| crystal | system | theory | remark | In 3d binding energy relative to the average for indium in the defect-free film [eV] |
|---|---|---|---|---|
| amorphous InGaZnO4 of low density (4.75 g/cm³) | In atom (neighbours O at 2.10, 2.14, 2.15, 2.20, 2.24 and 2.42 Å; nearest metal In at 3.15 Å; 2.69 Å from the defect) at interstitial H (charge +1; as a hydroxyl; nearest metals In at 2.6 Å, In at 2.7 Å, Zn at 3.0 Å, Zn at 3.6 Å and Zn at 3.8 Å) | HSE06 ΔSCF on r2SCAN geometries | not checked against measurements; a learned potential made the glass; without the cell's charged background, about 0.2 eV higher per unit of positive charge | 0.35 |